DFT results

Co-for-Cu substitution at the (211) twin boundary in θ-CuAl2, one solute per 0.74 nm² of GB, occupying the Cu site that is most compressed / r2SCAN (remark: not checked against measurements) / segregation energy from a substitutional site in bulk CuAl2 (negative if bound): 0.06 eV